At the r2SCAN level, In_Al defect near the interface between amorphous Al2O3 and the amorphous InGaZn4O7 beneath it (d = 0.2 Å from interface 1 into a-InGaZn4O7, local coordination 5 × O) (remark: one site in one model; shallow levels aren't counted) shows a stable charge state across the a-InGaZn4O7 band gap of 0.00 e. According to HSE06, O vacancy with 2 added H atoms near the amorphous HfO2/amorphous InGaZn4O7 interface (within non-crystalline HfO2, 5.4 Å from interface no. 1) (remark: one site in one model; shallow levels aren't counted; the passivant doesn't stay bonded at the defect; the defect moves or rebonds away from this site) has a stable charge state across the a-InGaZn4O7 band gap of 4 e.